Computed values

When a (010)-oriented InNiSr₃O₆ surface [C2/c] (terminated by 2 Sr over 2 O, from the bulk band edges) is calculated with r2SCAN+U, the electron affinity is 2.32 eV.

We ran HSE06 on a (101)-oriented Rb₂C₆O₄Br₂·2H₂O surface [P2₁/c] (terminated by Rb (out of RbC₂O₂H) over Br, a half layer of H, O, C, C₂O₂H (out of RbC₂O₂H), RbC₂O₂H, C, O, Br, 2 H, Br, O, C, RbC₂O₂H and RbC₂O₂H, from the bulk band edges) and found that its electron affinity is 2.71 eV.

When a (001)-oriented Sb₈Se₃S₉ surface [P1̄] (terminated by Se over S, 2 Sb, 2 S and Se, from the bulk band edges) is calculated with HSE06, the electron affinity is 4.02 eV.

We ran HSE06 on the (11-1) surface of Be2Ge2AsP3 [C2] (ending in BeP over GeP, from the bulk band edges) and found that its electron affinity is 4.13 eV.

We ran HSE06 on the (001) surface of AgAl3As2Se2 [P-4m2] (ending in half a plane of Ag over Se, from the bulk band edges) and found that its electron affinity is 3.26 eV.

We ran r²SCAN on a (110)-oriented YBO₂Se surface [Cmc2₁] (terminated by Se over Y, from the bulk band edges) and found that its electron affinity is 2.78 eV.

When a (110)-oriented Cd₃MgO₄ surface [P4̄3m] (terminated by MgCdO₂ over O, from the bulk band edges) is calculated with HSE06, the electron affinity is 4.73 eV.

We ran HSE06 on a (101)-oriented VTaO₅ surface [Pnma] (terminated by O over 2 O and V, from the bulk band edges) and found that its electron affinity is 6.77 eV.

When a (110)-oriented CsH₃P₂O₆ surface [P1̄] (terminated by H over O, from the bulk band edges) is calculated with r²SCAN, the electron affinity is -0.27 eV.

When a (101̄1)-oriented C40 CrSi₂ surface (terminated by a half layer of Si over Si, from the bulk band edges) is calculated with r²SCAN, the electron affinity is 4.03 eV.

We ran HSE06 on a (001)-oriented Sr₄CN₄ surface [Pnma] (terminated by Sr over Sr and N, from the bulk band edges) and found that its electron affinity is 0.06 eV.

We ran HSE06 on a (110)-oriented Sn₂CaO₅ surface [P1̄] (terminated by O over 2 O, from the bulk band edges) and found that its electron affinity is 4.26 eV.

We ran HSE06 on the (100) surface of Cs2SrV4O12 [P4/mmm] (ending in half a plane of CsSr over 4 O, from the bulk band edges) and found that its electron affinity is 1.34 eV.

When the (311) surface of cadmium ferrite (Fe₂CdO₄) (terminated by a half layer of Fe over 2 O, from the bulk band edges) is calculated with HSE06, the electron affinity is 2.96 eV.

We ran HSE06 on a (110)-oriented SrAlO₄B surface [Pccn] (terminated by O over O and Al, from the bulk band edges) and found that its electron affinity is 2.22 eV.

We ran r2SCAN+rVV10 on a (111)-oriented TlI surface [Cmcm] (terminated by Tl over I, from the bulk band edges) and found that its electron affinity is 3.24 eV. Experimentally, TlI (Cmcm) has an electron affinity of 3 eV.

When a (101̄0)-oriented 4H-Mn₂SrBaO₆ surface (terminated by a half layer of Ba₂O₂ over 2 O, from the bulk band edges) is calculated with r2SCAN+U, the electron affinity is 2.24 eV.

When a (0001)-oriented BaTa₂O₁₁P₂ surface [R3̄m] (terminated by a half layer of Ba over O, from the bulk band edges) is calculated with HSE06, the electron affinity is 1.66 eV.

When a (122)-oriented C₆H₄AgN₅ surface [P1̄] (terminated by AgCN₅H₃ over C₅H, from the bulk band edges) is calculated with HSE06, the electron affinity is 2.59 eV.

We ran HSE06 on a (101̄0)-oriented NbKS₂ surface [P6₃/mmc] (terminated by a half layer of KNb over S, from the bulk band edges) and found that its electron affinity is 1.46 eV.

We ran HSE06 on a (110)-oriented ZnMgSi₂P₄ surface [I4̄] (terminated by P over MgSi, from the bulk band edges) and found that its electron affinity is 3.67 eV.

We ran HSE06 on the (111) surface of BaSr3S4 [P4/mmm] (ending in half a plane of BaS over SrS, from the bulk band edges) and found that its electron affinity is 1.78 eV.

When the (110) surface of CuZn2GaS4 [I-42m] (ending in Zn2S2 over CuGaS2, from the bulk band edges) is calculated with r²SCAN, the electron affinity is 3.90 eV.

When the (001) surface of Sn3(PO4)2 [P21/c] (ending in Sn over O, from the bulk band edges) is calculated with r²SCAN, the electron affinity is 2.24 eV.

When a (101̄)-oriented TiLa₂CaO₆ surface [P2₁/c] (terminated by O over O and O, from the bulk band edges) is calculated with r²SCAN, the electron affinity is 2.01 eV.

We ran HSE06 on a (112̄0)-oriented CdS surface [P6₃mc] (terminated by CdS over CdS, from the bulk band edges) and found that its electron affinity is 4.52 eV. Experiment gives CdS (wurtzite, P63mc) an electron affinity of 4.73 eV.

When a (100)-oriented triclinic CaSi₂O₅ surface (terminated by O over CaO, from the bulk band edges) is calculated with r²SCAN, the electron affinity is 0.69 eV.

When a (0001)-oriented Nb₃Cl₈ surface [P3̄m1] (terminated by Cl over 3 Cl, from the bulk band edges) is calculated with r2SCAN+rVV10, the electron affinity is 4.44 eV.

When a (001)-oriented SnLa₂O₅ surface [Pnma] (terminated by O over O and Sn, from the bulk band edges) is calculated with r²SCAN, the electron affinity is 2.42 eV.

We ran HSE06 on the (101) surface of Zn2GeSiP4 [I-4] (ending in P over Zn, from the bulk band edges) and found that its electron affinity is 4.12 eV.

When a (103)-oriented Y₂Ba₃O₆ surface [I4/mmm] (terminated by Ba over 2 O, from the bulk band edges) is calculated with r²SCAN, the electron affinity is 0.16 eV.

When a (011̄2)-oriented BaCa₆O₁₇P₄ surface [R3̄m] (terminated by 2 O over Ca, from the bulk band edges) is calculated with r²SCAN, the electron affinity is 0.16 eV.